{"compound": "Pd3Bi2Se2", "space_group": "C2/m", "system": "-0.75% uniaxial strain along [001]", "method": "PBEsol", "density of states within about 0.4 eV of the Fermi level [states/eV per atom]": 0.340, "energy relative to the unstrained cell [meV/atom]": 0.196, "uniaxial stress, positive in tension [GPa]": -0.343}